With r2SCAN+rVV10, we obtain for a single Mg adatom on Si(100)-(2×1), with one OH and one H on each dimer, and every OH on the same side of the row (remark: this method missed its lab check on barriers; the adatom is only metastable, as it can react with the surface; the search for paths was incomplete; may depend on the cell and k-mesh) an adatom migration barrier for hopping in the second most favourable direction of 0.772 eV.